Calculated properties

Ti3Cu4 (#139) (uniaxially strained by +0.75% along [110]) was studied in EAM (force field), where its energy relative to the unstrained cell equals 0.218 meV/atom and its uniaxial stress, positive in tension equals 0.744 GPa.

Within r2SCAN meta-GGA, CaRhO6Br (#149) ((0001) in-plane biaxial strain of +2.4%, no out-of-plane cell relaxation) is found to have an energy relative to the unstrained cell of 14.84 meV/atom and a mean in-plane stress, positive in tension of 7.978 GPa.